Computed values

We ran AM05 on ordered PbSe0.5S0.5 (space group P4/mmm) and found that its incompressibility is 53 GPa.

When V4Fe4BiAs3 (space group P-43m) is calculated with PBEsol, the incompressibility is 192 GPa.